Zn$_2$MgLaSi$_2$ [#164] / DFT (r2SCAN) / Re(ε) at 633 nm 3.3 / imaginary part of the dielectric function at 633 nm 23
Zn [#166] / DFT (r2SCAN) / Re(ε) at 633 nm -9.5 / imaginary part of the dielectric function at 633 nm 53
Ir$_2$Ni [#71] / DFT (r2SCAN) / Re(ε) at 633 nm -24 / imaginary part of the dielectric function at 633 nm 40
GaPtNi [#194] / DFT (r2SCAN) / Re(ε) at 633 nm -1.9 / imaginary part of the dielectric function at 633 nm 23
GaIr$_2$La$_2$ [#71] / DFT (r2SCAN) / Re(ε) at 633 nm 2.7 / imaginary part of the dielectric function at 633 nm 14
Ga$_3$Fe$_2$Ti$_3$ [#189] / DFT (r2SCAN) / Re(ε) at 633 nm -1.1 / imaginary part of the dielectric function at 633 nm 22
Mo$_2$Y$_5$C$_7$ [#65] / DFT (r2SCAN) / Re(ε) at 633 nm 10 / imaginary part of the dielectric function at 633 nm 13
Cu$_8$Se$_3$S$_3$ [#166] / DFT (r2SCAN) / Re(ε) at 633 nm 1.5 / imaginary part of the dielectric function at 633 nm 1.1
Sc$_6$P$_2$Te$_3$S [#12] / DFT (r2SCAN) / Re(ε) at 633 nm 3.4 / imaginary part of the dielectric function at 633 nm 11
AuPd$_7$Te$_2$ [#139] / DFT (r2SCAN) / Re(ε) at 633 nm -4.8 / imaginary part of the dielectric function at 633 nm 22
Ba$_3$Ge$_5$ [#63] / DFT (r2SCAN) / Re(ε) at 633 nm 9.2 / imaginary part of the dielectric function at 633 nm 9.2
Zn$_2$Zr$_2$Mg [#127] / DFT (r2SCAN) / Re(ε) at 633 nm -5.3 / imaginary part of the dielectric function at 633 nm 22
Ba$_6$SbS$_2$Cl$_3$ [#12] / r2SCAN+rVV10 / Re(ε) at 633 nm 3.2 / imaginary part of the dielectric function at 633 nm 0.50
Ga8Al3 [C2/m] / DFT (r2SCAN) / Re(ε) at 633 nm -64 / imaginary part of the dielectric function at 633 nm 16
W3Mo [Fm-3m] / DFT (r2SCAN) / Re(ε) at 633 nm 3.3 / imaginary part of the dielectric function at 633 nm 26
BiSn$_2$Pd$_8$ [#71] / DFT (r2SCAN) / Re(ε) at 633 nm -8.2 / imaginary part of the dielectric function at 633 nm 19